formula	case	theory	remark	result
amorphous Ga-Zn-O with Ga:Zn = 2:1	Zn atom (bonded to 5 O at 1.93 to 2.28 Å), defect-free, quenched sample 5	LAK on r²SCAN geometries	such values missed their lab check; a learned potential made the glass; the sign means little, as η is near 1	QCC C_Q for Zn-67 -33.9 MHz
amorphous In-Zn-O with In:Zn = 1:5	Zn atom (bonded to 4 O; 3.52 Å from the defect) at an O vacancy holding two H (charge 0; as two H on metals; the missing O was bonded to 4 Zn; nearest metals Zn at 1.9 Å, Zn at 1.9 Å, Zn at 2.3 Å, Zn at 2.4 Å and Zn at 3.1 Å)	HSE06 on r²SCAN geometries	such values missed their lab check; a learned potential made the glass; the sign means little, as η is near 1	QCC C_Q for Zn-67 14.5 MHz
amorphous indium gallium zinc oxide with an atomic ratio of In:Ga:Zn = 2:1:3	Zn atom (bonded to 4 O; 3.54 Å from the defect) at an O vacancy (charge +2; the missing O was bonded to 2 Ga and 2 Zn; nearest metals Ga at 2.1 Å, Zn at 2.2 Å, Zn at 2.4 Å, Ga at 2.4 Å and Zn at 3.2 Å)	LAK on r²SCAN geometries	such values missed their lab check; a learned potential made the glass	QCC C_Q for Zn-67 -26.6 MHz
amorphous In-Zn-O with In:Zn = 1:3	Zn atom (bonded to 5 O; 3.69 Å from the defect) at an O vacancy (charge 0; the missing O was bonded to 1 In and 3 Zn; nearest metals In at 1.7 Å, Zn at 1.8 Å, Zn at 2.1 Å, Zn at 2.5 Å and In at 3.3 Å)	LAK on r²SCAN geometries	such values missed their lab check; a learned potential made the glass; it may ionize in a larger cell	QCC C_Q for Zn-67 11.9 MHz
amorphous indium gallium zinc oxide with an atomic ratio of In:Ga:Zn = 2:1:2	Zn atom (with a share of the trapped electrons; neighbours O at 1.95, 2.01 and 2.07 Å; nearest metal Ga at 2.41 Å; 1.89 Å from the defect) at an O vacancy holding one H (charge -1; as H on metal; the missing O was bonded to 1 In, 1 Ga and 1 Zn; nearest metals Ga at 1.8 Å, Zn at 1.9 Å, Zn at 2.5 Å, In at 2.7 Å and Ga at 3.6 Å)	HSE06 on r²SCAN geometries	such values missed their lab check; a learned potential made the glass; it may ionize in a larger cell; metals trap two of the electrons, and in HSE06 such forms are almost never as stable as charge +1	QCC C_Q for Zn-67 -20.4 MHz; electric field gradient asymmetry parameter 0.51
amorphous Ga-Zn-O with Ga:Zn = 1:5	Zn atom (neighbours O at 1.96, 1.97, 2.00 and 2.07 Å; nearest metal Zn at 2.67 Å; 2.36 Å from the defect) at interstitial H (charge +1; as a hydroxyl; nearest metals Zn at 2.4 Å, Zn at 2.4 Å, Zn at 2.5 Å, Zn at 2.5 Å and Zn at 2.7 Å)	HSE06 on r²SCAN geometries	such values missed their lab check; a learned potential made the glass	QCC C_Q for Zn-67 -13.0 MHz; electric field gradient asymmetry parameter 0.84
amorphous indium gallium zinc oxide with an atomic ratio of In:Ga:Zn = 1:3:6	Zn atom (bonded to 4 O; 2.74 Å from the defect) at an O vacancy holding two H (charge +2; as one H on metal and a hydroxyl; the missing O was bonded to 2 Ga and 1 Zn; nearest metals Ga at 1.8 Å, Ga at 1.9 Å, Zn at 2.6 Å, Zn at 3.2 Å and Ga at 3.4 Å)	r2SCAN	such values missed their lab check; a learned potential made the glass	QCC C_Q for Zn-67 18.7 MHz; electric field gradient asymmetry parameter 0.46
amorphous indium gallium zinc oxide with an atomic ratio of In:Ga:Zn = 3:1:1	Zn atom (bonded to 4 O; 3.47 Å from the defect) at interstitial H (charge +1; as a hydroxyl; nearest metals Ga at 2.4 Å, Zn at 2.4 Å, Zn at 2.7 Å, In at 3.0 Å and In at 3.2 Å)	LAK on r²SCAN geometries	such values missed their lab check; a learned potential made the glass	QCC C_Q for Zn-67 14.4 MHz